LaIrH6 (R-3m), -2.4% biaxial strain in the (11-20) plane by r2SCAN+D3(BJ) => computed minimum direct energy gap 3.184 eV
LaMoN3 (Pmc2_1), -1.6% uniaxial strain parallel to [010] by r2SCAN => average volume per atom 13 Å^3/atom
LaCaSi4 (I-4m2) by r2SCAN => average volume per atom 21 Å^3/atom
FeIn (Pm-3m) by r2SCAN => net magnetization 1.2 μ_B/atom